Calculated properties

Task: estimate the DFT (r2SCAN) result for tetragonal MgNiZn2 in I4/mmm.
Answer: product of resistivity and electron mean free path along the least favourable axis 17.2 ×10⁻¹⁶ Ω m²

Q: What does DFT (r2SCAN) give for monoclinic BaPd3P2 in C2/m?
A: The product of resistivity and electron mean free path along the least favourable axis is 37.3 ×10⁻¹⁶ Ω m².

Task: estimate the DFT (r2SCAN) result for orthorhombic Y6RuPd5 in Cmmm.
Answer: product of resistivity and electron mean free path along the least favourable axis 13.1 ×10⁻¹⁶ Ω m²

Task: estimate the DFT (r2SCAN) result for hexagonal HfCuAl in P-6m2.
Answer: product of resistivity and electron mean free path along the least favourable axis 15.6 ×10⁻¹⁶ Ω m²

Q: What does DFT (r2SCAN) give for orthorhombic Pd2PtGe2 in Cmc21?
A: The product of resistivity and electron mean free path along the least favourable axis is 34.3 ×10⁻¹⁶ Ω m².

Q: What does DFT (r2SCAN) give for orthorhombic Sc6MgNi2 in Immm?
A: The product of resistivity and electron mean free path along the least favourable axis is 35.9 ×10⁻¹⁶ Ω m².

Q: What does DFT (r2SCAN) give for rhombohedral Mg2GaAs in R-3m?
A: The product of resistivity and electron mean free path along the least favourable axis is 82.8 ×10⁻¹⁶ Ω m².

Q: What does DFT (r2SCAN) give for orthorhombic Ca2NiAg in Amm2?
A: The product of resistivity and electron mean free path along the least favourable axis is 30.9 ×10⁻¹⁶ Ω m².

Q: What does r2SCAN+rVV10 give for tetragonal NaEu4S5 in I4/m?
A: The product of resistivity and electron mean free path along the least favourable axis is 80.0 ×10⁻¹⁶ Ω m² and the spin polarization of the current is 100 %.

Task: estimate the r2SCAN+rVV10 result for monoclinic Sr2Pd3Bi2 in C2/m.
Answer: product of resistivity and electron mean free path along the least favourable axis 47.0 ×10⁻¹⁶ Ω m²

Q: What does DFT (r2SCAN) give for ScTi3Cu2 in P4mm?
A: The product of resistivity and electron mean free path along the least favourable axis is 70.2 ×10⁻¹⁶ Ω m².

Q: What does DFT (r2SCAN) give for La4ScAg5 in P4/mmm?
A: The product of resistivity and electron mean free path along the least favourable axis is 20.8 ×10⁻¹⁶ Ω m².

Task: estimate the DFT (r2SCAN) result for monoclinic Ca4AuGa in C2/c.
Answer: product of resistivity and electron mean free path along the least favourable axis 32.2 ×10⁻¹⁶ Ω m²

Task: estimate the DFT (r2SCAN) result for FeRh4ZnGa2 in P4/mmm.
Answer: product of resistivity and electron mean free path along the least favourable axis 26.6 ×10⁻¹⁶ Ω m² and spin polarization of the current 46 %

Task: estimate the r2SCAN+rVV10 result for Cu2InGeTe4 in I-42m.
Answer: product of resistivity and electron mean free path along the least favourable axis 68.4 ×10⁻¹⁶ Ω m²

Q: What does DFT (r2SCAN) give for hexagonal La8RhIn3 in P63mc?
A: The product of resistivity and electron mean free path along the least favourable axis is 103 ×10⁻¹⁶ Ω m².

Q: What does DFT (r2SCAN) give for monoclinic YMgAg4 in C2/m?
A: The product of resistivity and electron mean free path along the least favourable axis is 13.9 ×10⁻¹⁶ Ω m².

Task: estimate the DFT (r2SCAN) result for orthorhombic FeCu6Zn5 in Cmmm.
Answer: product of resistivity and electron mean free path along the least favourable axis 11.8 ×10⁻¹⁶ Ω m² and spin polarization of the current 62 %

Q: What does r2SCAN+rVV10 give for monoclinic La2Y3ScTe6 in C2/m?
A: The product of resistivity and electron mean free path along the least favourable axis is 18.0 ×10⁻¹⁶ Ω m².

Task: estimate the DFT (r2SCAN) result for tetragonal SrScGa in P4/nmm.
Answer: product of resistivity and electron mean free path along the least favourable axis 700 ×10⁻¹⁶ Ω m²

Q: What does DFT (r2SCAN) give for Sr2Rh3Sb4 in Fmmm?
A: The product of resistivity and electron mean free path along the least favourable axis is 59.2 ×10⁻¹⁶ Ω m² and the spin polarization of the current is 36 %.

Q: What does DFT (r2SCAN) give for Rh3Al in I4/mmm?
A: The product of resistivity and electron mean free path along the least favourable axis is 17.9 ×10⁻¹⁶ Ω m².

Q: What does DFT (r2SCAN) give for rhombohedral ZnInP in R-3m?
A: The product of resistivity and electron mean free path along the least favourable axis is 40.3 ×10⁻¹⁶ Ω m².

Task: estimate the DFT (r2SCAN) result for Ca2AuGa in Amm2.
Answer: product of resistivity and electron mean free path along the least favourable axis 21.4 ×10⁻¹⁶ Ω m²